First-principles data

| Crystal | Case | Method | net spin within the atom's Voronoi cell [electrons] |
|---|---|---|---|
| Si | O-Au pair (O_{i}–Au_{Si}), charge 0, spin 1/2, about Cs symmetry, nucleus: Si with 4 Si at 2.36 Å, 3.83 Å from the atom with the most spin, mean of 2 alike | r2SCAN on HSE06 geometries | 0.034 |